With r2SCAN, we obtain for BeZnSn2As4 (space group I-42m) a hole mass (harmonic mean over directions) of 0.114 m_e and a median energy of the optical transitions of 3.780 eV.

Calculations on Ag$_2$SiS$_3$ (space group Cc) (same cell size and shape as Ag$_2$GeS$_3$) with PBEsol (remark: doubtful) yield a hole mass (harmonic mean over directions) of 0.703 m_e.

Calculations on LiBSe$_2$ (space group I-42d) with r2SCAN yield a hole mass (harmonic mean over directions) of 0.391 m_e and a median energy of the optical transitions of 6.380 eV.

With PBEsol, we obtain for Cd$_2$As$_3$I (space group C2/c) ((010) plane strained biaxially by -1%) a hole mass (harmonic mean over directions) of 0.433 m_e, an energy relative to the unstrained cell of 1.191 meV/atom and a mean in-plane stress, positive in tension of -0.636 GPa.

Calculations on ZnAc2O4 (space group I4/mmm) with AK13 yield a hole mass (harmonic mean over directions) of 0.766 m_e.

With SCAN+rVV10, we obtain for CuAl3P2Te2 (space group P-4m2) (remark: doubtful) a hole mass (harmonic mean over directions) of 0.393 m_e.

Calculations on K$_3$SbO$_4$ (space group P-43n) ((001) plane strained biaxially by -1.5%) with r2SCAN (remark: doubtful) yield a hole mass (harmonic mean over directions) of 5.585 m_e.

With LDA, we obtain for C$_7$H$_5$BrO$_2$ (space group P2$_1$) (remark: doubtful) a hole mass (harmonic mean over directions) of 3.148 m_e.